When a Zn atom (bonded to 4 O; 2.78 Å from the defect) at an O vacancy (charge +2; the missing O was bonded to 1 In, 1 Ga and 1 Zn; nearest metals Ga at 1.8 Å, Zn at 1.8 Å, In at 2.2 Å, Zn at 2.8 Å and Zn at 3.3 Å) in underdense amorphous InGaZnO₄ of density 5.53 g/cm³ is calculated with HSE06 on r2SCAN geometries (remark: such values missed their lab check; a learned potential made the glass), the quadrupole coupling C_Q of ⁶⁷Zn is -27.7 MHz.